DFT results

HexSH adsorbed on bare θ-TaN(0001), ending in Ta, coverage 1.12 per nm², reacted: split into C6H13S (on Ta) and H (on Ta), 1 S-H bond opened | r2SCAN+rVV10 (remark: this method missed its lab check; the surface is metastable, as it has a lower form; other products may be lower) | adsorption energy of the reacted state relative to the gas-phase molecule (negative if exothermic) -5.23 eV
XeF2 on clean anatase TiO2(101), coverage 0.86 per nm², reacted: split into Xe (unbound) and 2 × F (on Ti), 2 Xe-F bonds opened | RPBE-D3//r2SCAN+rVV10 (remark: not checked against measurements; other products may be lower) | adsorption energy of the reacted state relative to the gas-phase molecule (negative if exothermic) -1.62 eV
NH2 adsorbate on Si(111) with a complete Si–CH3 termination layer, coverage 0.87 per nm², reacted: its N on 2 Si, inserted into a surface bond, and in the surface 1 Si-Si bond opened | rev-vdW-DF2//r2SCAN+rVV10 (remark: not checked against measurements; electrons probably enter the slab's conduction band, so it's sensitive to the cell and method; other products may be lower) | adsorption energy of the reacted state relative to the gas-phase molecule (negative if exothermic) -0.82 eV
acetone adsorbed on dried amorphous SiO2, with strained, exposed Si and 1.4 free OH per nm², coverage 0.69 per nm², reacted: its O on 1 Si, 1 of its C on 1 O, inserted into a surface bond, and in the surface 1 Si-O bond opened | HSE06-D3//r2SCAN+rVV10 (remark: the same calculation in r2SCAN+rVV10 missed its lab check; one small patch, and a learned potential made the glass; the surface is metastable, as it has a lower form; other products may be lower) | adsorption energy of the reacted state relative to the gas-phase molecule (negative if exothermic) -2.29 eV